With DFT-PBEsol, we obtain for a Re_Cu center in Heusler AlCu2Ti (6.25% Re doping) an average DOS within approximately ±0.4 eV of the Fermi level of 0.434 states/eV per atom.
Calculations on Pd substituting for Ge in Cr3Ge (space group Pm-3n) (25% Pd) with TASK yield an average DOS within approximately ±0.4 eV of the Fermi level of 0.757 states/eV per atom.
Calculations on Se substituting for P (5-fold site) in Ca2Ni4ZnP3 (space group C222) (1 in 9) with r2SCAN+SOC yield an average DOS within approximately ±0.4 eV of the Fermi level of 0.485 states/eV per atom.
With DFT-r2SCAN, we obtain for a neutral Fe vacancy (site 2 of 3) in Sc2HfFe9 (space group R-3m) (36-atom cell) an average DOS within approximately ±0.4 eV of the Fermi level of 0.626 states/eV per atom, a near-EF spin polarization of -20.98 %, a net μ_spin per cell of 50.01 μ_B and a maximum local spin moment of 2.408 μ_B.
Calculations on a Cu_Ir center in A15 IrNb3 (on 1 of 8 sublattice sites) with vdW-DF3-opt1 yield an average DOS within approximately ±0.4 eV of the Fermi level of 0.843 states/eV per atom.
Calculations on Cu7Au5 (space group #12) with DFT-HSE06 yield an average DOS within approximately ±0.4 eV of the Fermi level of 0.211 states/eV per atom.
With DFT-PBEsol, we obtain for Au3Zr (space group #59) an average DOS within approximately ±0.4 eV of the Fermi level of 0.449 states/eV per atom.
Calculations on a V_La^× center (next to 1 As, 2 Ge and 3 S) in La4GeAsS2 (space group #10) (32 atoms/cell) with DFT-HSE06 yield an average DOS within approximately ±0.4 eV of the Fermi level of 0.230 states/eV per atom.
With DFT-PBEsol, we obtain for a Re_Mo center in A15 AlMo3 (on 1 of 24 sublattice sites) an average DOS within approximately ±0.4 eV of the Fermi level of 0.453 states/eV per atom.
With DFT-HSE06, we obtain for a V_Al^× center (site 2 of 2) in AlAg2 (space group #189) (27 atoms/cell) (remark: doubtful) an average DOS within approximately ±0.4 eV of the Fermi level of 0.182 states/eV per atom.
Calculations on a N_C center (next to 3 Mo and 1 Si) in MoSi2C3 (space group #186) (on 1 of 24 sublattice sites) with DFT-r2SCAN yield an average DOS within approximately ±0.4 eV of the Fermi level of 0.313 states/eV per atom.
Calculations on a V_Sc^× center in Sn3Pt2Sc3 (space group #157) (24 atoms/cell) with DFT-r2SCAN yield an average DOS within approximately ±0.4 eV of the Fermi level of 0.429 states/eV per atom.
With DFT-PBEsol, we obtain for MoTa7Si4 (space group #74) (far configuration) an average DOS within approximately ±0.4 eV of the Fermi level of 0.631 states/eV per atom and a defect pairing energy (negative when pairing is favourable) of -0.016 eV.
With DFT-PBEsol, we obtain for a V_S^× center (next to 1 Ta and 2 Zr) in MoTa2ZrS8 (space group #25) (24 atoms/cell) an average DOS within approximately ±0.4 eV of the Fermi level of 0.460 states/eV per atom, a net μ_spin per cell of 0.000 μ_B and a maximum local spin moment of 0.000 μ_B.
With WC, we obtain for Sc2Y (space group #164) an average DOS within approximately ±0.4 eV of the Fermi level of 1.776 states/eV per atom.
Calculations on MnMoV6 (space group #123) with rMS-RPBEl yield an average DOS within approximately ±0.4 eV of the Fermi level of 1.232 states/eV per atom.
Calculations on a Ga_Pd^× center in Ga4Pd2RuCa (space group #166) (32 atoms/cell) with DFT-HSE06 yield an average DOS within approximately ±0.4 eV of the Fermi level of 0.288 states/eV per atom.
Calculations on RhCeP (space group #109) with HISS yield an average DOS within approximately ±0.4 eV of the Fermi level of 0.516 states/eV per atom.
With HLE17, we obtain for an O_i^× center in Cu2YBaGe2 (space group #164) (24 atoms/cell) an average DOS within approximately ±0.4 eV of the Fermi level of 0.391 states/eV per atom.
With PBEsol+SOC, we obtain for a Ge_Si center in Ga4Ba3Si2 (space group #12) (on 1 of 6 sublattice sites) an average DOS within approximately ±0.4 eV of the Fermi level of 0.502 states/eV per atom.
With DFT-PBEsol, we obtain for a S_O center (next to 1 Ir) in IrLa2O5 (space group #82) (on 1 of 20 sublattice sites) (remark: doubtful: the cell isn't fully relaxed) an average DOS within approximately ±0.4 eV of the Fermi level of 0.420 states/eV per atom, a near-EF spin polarization of 2.50 %, a net μ_spin per cell of 0.223 μ_B and a maximum local spin moment of 0.692 μ_B.
Calculations on Pt substituting for Pd (site 2 of 2) in Fe3Pd2 (space group P4/mmm) (25% Pt) with WC yield an average DOS within approximately ±0.4 eV of the Fermi level of 0.810 states/eV per atom, a near-EF spin polarization of -56.93 %, a net μ_spin per cell of 18.86 μ_B and a maximum local spin moment of 3.045 μ_B.
Calculations on CdKFr2F6 (space group #87) with DFT-r2SCAN (remark: doubtful: the average over energy may be far from the value at the Fermi level itself, and can even change the other way) yield an average DOS within approximately ±0.4 eV of the Fermi level of 0.570 states/eV per atom.
With DFT (LDA), we obtain for Ti6Sn2Pt (space group P-62m) an average DOS within approximately ±0.4 eV of the Fermi level of 1.101 states/eV per atom.
With TM, we obtain for a Fe_Co center (site 6 of 6) in Pd2Co3 (space group #156) (5.56% Fe doping) an average DOS within approximately ±0.4 eV of the Fermi level of 0.869 states/eV per atom, a near-EF spin polarization of -61.07 %, a net μ_spin per cell of 37.09 μ_B and a maximum local spin moment of 2.981 μ_B.
Calculations on a Hf_Ca center (6-fold site) in ZnCa3 (space group #63) (on 1 of 18 sublattice sites) with DFT-HSE06 yield an average DOS within approximately ±0.4 eV of the Fermi level of 0.803 states/eV per atom.
With DFT-PBEsol, we obtain for IrCr5 (space group #123) an average DOS within approximately ±0.4 eV of the Fermi level of 1.110 states/eV per atom.
With WC, we obtain for SrCuGe (space group P-6m2) (remark: doubtful) an average DOS within approximately ±0.4 eV of the Fermi level of 0.577 states/eV per atom.
With DFT-HSE06, we obtain for W2NbS4Te2 (space group #1) an average DOS within approximately ±0.4 eV of the Fermi level of 0.285 states/eV per atom.
With DFT-PBEsol, we obtain for Pb substituting for In in Ni3AuInBi (space group P3m1) (1 in 6) an average DOS within approximately ±0.4 eV of the Fermi level of 0.559 states/eV per atom.
Calculations on a La_U center in InCo2U2 (space group #127) (on 1 of 12 sublattice sites) with r2SCAN+rVV10 yield an average DOS within approximately ±0.4 eV of the Fermi level of 1.460 states/eV per atom.
With DFT-r2SCAN, we obtain for an Au_Ni center (site 1 of 2) in Al4Ni2PtRu (space group #123) (on 1 of 8 sublattice sites) an average DOS within approximately ±0.4 eV of the Fermi level of 0.370 states/eV per atom.